compound & symmetry & theory & result \\
\hline
SrCaZn2Si2 & P-3m1 & DFT-HSE06 & calculated VBM–CBM gap 0.00 eV \\
trigonal InTaTiC & P-3m1 & DFT-r2SCAN & mean Ti Bader volume 10.1 Å3; mean Ta Bader volume 14.7 Å3; mean In Bader volume 23.7 Å3; mean C Bader volume 12.5 Å3 \\